SiH4(ads) → SiH3(ads) + H(ads) on Ir(211) with 1.6 nm⁻² of preadsorbed hexafluoroacetylacetonate, 1.82 nm² cell, hfac: hexafluoroacetylacetonate; harmonic transition-state theory on rev-vdW-DF2 (remark: this method missed its lab check on clean surfaces' barriers; it may split as it lands; the saddle is mainly another motion than the bond's breaking; may be too fast, as any rise to the separated fragments isn't counted; a reactant or product has no intact minimum); log10 of the forward rate constant in s⁻¹ at 200 °C 9.3; log10 of the forward rate constant in s⁻¹ at 300 °C 9.6; log10 of the forward rate constant in s⁻¹ at 400 °C 9.8
Si, bismuth–silicon defect pair (Bi_Si–Si_i), charge 0, spin 1/2, about Cs symmetry, nucleus: Si with 4 Si at 2.33 to 2.37 Å, 5.27 Å from the atom with the most spin, mean of 2 alike; HSE06; ∫(ρ↑ − ρ↓) dV over the atom's Voronoi cell 0.015 electrons; s-orbital spin population in the atom's PAW sphere 0.003 electrons; site-projected net spin of p character (PAW sphere) 0.005 electrons
[TiF2(OH)2(H2O)2]⁻(aq), distorted octahedral geometry, doublet spin state; ωB97M-V/SMD//B3LYP-D4 with no outer waters; intrinsic atomic orbital (IAO) charge of the Ti atom 1.36 e; average IAO charge per F ligand -0.66 e; mean IAO fragment charge per aquo ligand 0.10 e; average OH ligand charge (IAO) -0.62 e; net atomic charge of the most positive H from IAO population analysis 0.424 e; Ti atomic spin density 0.97
reaction Cu(P(CH3)3)(Cp)* → Cu(cyclo[CCHCHCHCH])(P(CH3)3)* + H* on Al-terminated θ-CuAl2(001) precovered with 6.6 CH3 per nm², 1.83 nm² surface supercell; harmonic transition-state theory on r2SCAN+rVV10//rev-vdW-DF2 (remark: the same calculation in rev-vdW-DF2 missed its lab check on clean surfaces' barriers; the layer rearranges into a higher form than its reference, and a lower one may exist; may be too fast, as any rise to the separated fragments isn't counted); log₁₀ of the reaction probability per gas-surface collision at 300 °C, without blocking by the layer -10.0
nucleophilic cleavage of the Ge–O bond in GeH3-OH by aqueous F⁻, 3 additional explicit water molecules, 1 M etchant, associative mechanism; LC-ωPBE-D3(BJ)/SMD//B3LYP-D4 (remark: this method missed its lab check); relative Gibbs energy of the post-reaction complex (25 °C, separated reactants as zero) 91.7 kJ/mol
Si vacancy with added H near the interface of amorphous SiO2 on amorphous InGaZnO4, 1.8 Å into the a-SiO2 from interface 1; TASK (remark: one site in one model; one charge is only metastable; includes a wider rearrangement of the stack; a broken-symmetry spin state; the same calculation in HSE06 missed its lab check); (+2/+1) charge transition level above the VBM of amorphous InGaZnO4 -1.48 eV
Ge(111), with one H on each top Ge atom, etch step Cl2(g) → Cl (on a further Ge) + Cl (on the site's neighbour Ge), with the surface's Ge-Ge and Ge-Ge parted, and Ge-H formed (the first reaction of Cl2 near the Ge-Ge back bond of (*Ge)3GeH), 1.25 nm² cell; RPBE//r2SCAN+rVV10 (remark: not checked against measurements); pre-reaction adsorption energy (negative = favorable) 0.13 eV; ΔE (separated reactants → product) -0.59 eV
amorphous Si3N4 with 4.3 NH2 and 4.3 NH per nm², etch step (*N)SiF3 + H2O(g) → *NH + SiF3(OH)(g) (H2O breaking the last Si-N back bond; once the site has reacted with 2 HF), at the Si that starts bonded to F at 1.58, F at 1.58, F at 1.58 and N at 1.67 Å, whose 1.67 Å bond breaks, 1.16 nm² cell; r2SCAN+rVV10 (remark: its edge-sharing tetrahedra may be unusually reactive; one patch of a glass that a learned potential made; one site of one small amorphous model; the surface is metastable, as it has a lower form); highest occupied eigenvalue of the reacted slab, referenced to the vacuum level, with no gas-phase products present -4.45 eV; lowest unoccupied energy level of the slab relative to vacuum after the reaction step and removal of any gaseous product -0.76 eV; Δμ⊥ per cell (outward positive, post-step minus pre-step surface, any gas product gone) 0.44 e Å
R3m phase of InGaZnO4 with lutetium impurities occupying 6.25% of the indium lattice sites (7.7×10²⁰ per cm³), crystalline, Ga and Zn in distinct layers, ordered neutral dopants, lattice constants fixed at pristine r2SCAN values, SOC neglected; LAK on r2SCAN geometries (remark: not checked against measurements); electron–dopant scattering potential (rms matrix element × cell volume) for states 0.60 Å⁻¹ apart and 1.09 eV from the band edge 39 eV Å³
Si(001)-2×1 surface with a single subsurface P atom beneath the reactive site, otherwise clean, reaction SiH2Cl* → SiH2* + Cl* (decomposition of an adsorbed fragment; the group's Cl moves to a surface Si atom that is three or more bonds from its site, and its Si atom bonds to a surface Si atom that is two bonds from its site) at the two atoms of one dimer (Si-SiH2Cl and Si-Cl), surface cell area 2.36 nm²; transition-state theory on r2SCAN+rVV10 (remark: this method missed its lab check on barriers; the reference surface relaxed to a lower form); lg(k/s⁻¹), path start → TS, at 400 °C 10.3; lg(k/s⁻¹), path start → TS, at 600 °C 10.7; lg(k/s⁻¹), path start → TS, at 800 °C 10.9; lg(k/s⁻¹), path start → TS, at 1000 °C 11.0
amorphous In-Ga-Zn oxide (In:Ga:Zn = 4:1:1), In atom (bonded to 5 O; 2.69 Å from the defect) at interstitial H (charge -1; as a hydroxyl; nearest metals In at 2.6 Å, In at 2.7 Å, In at 2.8 Å, Zn at 3.2 Å and In at 3.2 Å); r2SCAN (remark: such values missed their lab check, which had only other elements; a learned potential made the glass; it may ionize in a larger cell; metals trap two of the electrons, and in HSE06 such forms are almost never as stable as charge +1); nuclear quadrupole interaction constant C_Q(¹¹⁵In) 191 MHz; electric field gradient asymmetry parameter 0.56
amorphous In-Ga oxide (In:Ga = 1:5), O atom (neighbours Ga at 1.93 Å (which has 5 O), In at 2.02 Å (4 O), In at 2.11 Å (5 O); 3.42 Å from the defect) at interstitial H (charge -1; as H on metal; nearest metals In at 1.8 Å, In at 2.0 Å, Ga at 2.8 Å, Ga at 2.8 Å and In at 3.2 Å); LAK on r2SCAN geometries (remark: such values missed their lab check; a learned potential made the glass; usually not the lowest form at this charge; includes a lasting rearrangement of the glass; the sign means little, as η is near 1); C_Q(¹⁷O) -3.24 MHz; electric field gradient asymmetry parameter 0.98
wurtzite BeO in P6_3mc, platinum interstitial migration, path: the lowest for long-range travel within one plane, charge 0; PBEsol (remark: a rival form or path lies close; not checked against measurements); minimum eigenvalue of ΔPij = Pij(saddle) − ⟨Pij(ground state)⟩, averaged over orientations, P being the elastic dipole tensor (positive for expansion) -5.2 eV; intermediate principal value of the saddle-point elastic dipole tensor relative to the orientation-averaged ground state (positive = expansive) -2.7 eV; ΔP_max, largest principal elastic dipole of the transition state after subtracting the orientation-averaged ground-state dipole (positive for dilatation of the crystal) 5.9 eV
zinc-blende InP in F-43m, Cd on In's site next to P on In's site, charge -1, atom: P with 3 P at 2.21 to 2.26 Å, part of the defect; HSE06 ΔSCF on r2SCAN geometries (remark: such values missed their lab check, which had only other elements; one k-point can split like atoms by about 0.3 eV); binding-energy shift of the P 2p photoemission peak from its position in the defect-free material 1.38 eV
GaAs, gallium–nitrogen defect pair (Ga_As–N_As), charge -2, Cs symmetry, local vibrational mode: the 2nd highest of 3; HSE06 at r2SCAN's lattice; ω_harm (64-site cell, 1 k-point) 456 1/cm
the reaction Sc(Me-amd)2* → Sc(Me-amd)* + Me-amd* on Sc/Si-terminated ScSi(010) (axes c < a < b), Me-amd: N,N'-dimethylacetamidinate; rev-vdW-DF2 (remark: this method puts whole depositions too far uphill); reaction energy with each species adsorbed separately 1.28 eV
initially bare W(110), then modified (added O: 10.6 per nm²), recoil ejection of W from the surface, kick along the outward normal to the W atom, which has 10 W-W and 3 W-O bonds to the surface and lies 1.16 Å below the highest atom, 0.85 nm² cell at 0 K, one trajectory after a recoil of 17.97 eV; r2SCAN molecular dynamics; W kinetic energy perpendicular to the surface at 13.65 fs 15.46 eV; W kinetic energy perpendicular to the surface at 25.17 fs 13.49 eV; W kinetic energy perpendicular to the surface at 39.76 fs 12.27 eV; W kinetic energy perpendicular to the surface at 52.59 fs 10.75 eV; W kinetic energy perpendicular to the surface at 69.16 fs 9.24 eV; W kinetic energy perpendicular to the surface at 86.98 fs 6.39 eV
clean Co(0001), surface Co atom (bonded to 9 Co, and to 2 C of the adsorbate; 0.2 Å above the adsorbate-free surface's top heavy atom; one of 2 alike) beside intact adsorbed benzotriazole, θ = 1.19 nm⁻²; RPBE ΔSCF on r2SCAN+rVV10 geometries (remark: its lab check passed, but had no case like this; about the mean of a spin-split line); Co 2p3/2 BE shift from the substrate signal -0.14 eV
yttrium and vanadium co-doped tetragonal-phase Hf0.5Zr0.5O2 (P42/nmc), at 9.38% and 9.38% of cation sites, respectively, cell and ions relaxed to zero stress, single Hf13Zr13Y3V3O64 SQS cell; r2SCAN+rVV10; effective number of nearest neighbors of Y 7.5; mean bond length around Y 2.303 Å; effective number of nearest neighbors of Hf 6.5; mean bond length around Hf 2.131 Å; effective number of nearest neighbors of Zr 6.3; mean bond length around Zr 2.133 Å
clean zincblende ZnS(110), etch step COF2(g) → COF (on 1 S) + F (on 1 Zn) (COF2 breaking its C-F bond), surface unit cell of 1.22 nm²; ωB97M-V//r2SCAN+rVV10 (remark: not checked against measurements; a lower path may exist); activation energy from the adsorbed state 1.19 eV; transition-state energy vs. reactants at infinite separation 0.63 eV; transition-state energy relative to the final state, ETS − EFS 0.57 eV; Ea,overall (largest rise from any state to a later one) 1.19 eV
twofold-coordinated O with a dangling bond (bonded to two Al) near the a-Al2O3/monolayer-MoS2 interface, 1.2 Å into the a-Al2O3 from interface 1; HSE06+D3(BJ) (remark: one site in one model; the defect moves or rebonds away from this site; includes a wider rearrangement of the stack; not converged with the cell's size; its depth differs with its charge; this method missed its lab check; includes rebonding); mass-weighted structural difference between the equilibrium geometries in charge states +1 and -1 9.5 amu^½ Å
Si dangling bond (backed by one Ge, one O and one Si) near the interface of HfO2/SiO2 on Si0.75Ge0.25(001) strained to Si, 0.6 Å into the Si0.75Ge0.25 from interface 1, the upper (001) face of Si0.75Ge0.25 against SiO2, total charge 0, reaction: Si• + H2O → Si-OH + H; RPBE (remark: one path at one site in one model; the released atom ends up bonded, not free; an end point may not be fully relaxed; the path dips below its start; the products have a lower arrangement; not checked against measurements); reaction energy -0.17 eV
glassy SiO2 of low density, reaction Si-O + H2 → Si-H + H-O of one molecule with one Si-O bond, one representative site, d(Si–O) = 1.61 Å, ∠Si–O–Si = 125°, attacked Si bound to 4 O, leaving O to 2 Si; r2SCAN+rVV10 (remark: this method missed its lab check on reaction energies; the glass is a bond-switching model); reaction free energy ΔG (T = 25 °C, p = 1 bar for each gas) 2.29 eV; reaction free energy ΔG (T = 400 °C, p = 1 bar for each gas) 2.73 eV; reaction free energy ΔG (T = 900 °C, p = 1 bar for each gas) 3.33 eV
the reaction ZrF2* → ZrF* + F* on Si-terminated ZrSi2(021) (axes c < a < b); RPBE//rev-vdW-DF2 (remark: this method puts whole depositions too far uphill); reaction energy with each species adsorbed separately 0.22 eV